Simulation summary

| Compound | System | Functional | Remark | Core-level F 1s binding-energy shift (relative to F bonded to Cl in gaseous ClF3, a mean over 3 such atoms) [eV] |
|---|---|---|---|---|
| amorphous HfO2 with 6.7 OH per nm² | F atom (in ClF, which has no bond to the surface; bonded to Cl; accepting an H bond from O) of reacted ClF3 (split into ClF (with no bond to the surface) and 2 × F (on Hf)), coverage 0.84 per nm² | HSE06 ΔSCF on r²SCAN+rVV10 geometries | not checked against measurements; one small patch, and a learned potential made the glass; other products may be lower; less sure, as electrons probably drifted into a level that the hole pulls down | -3.39 |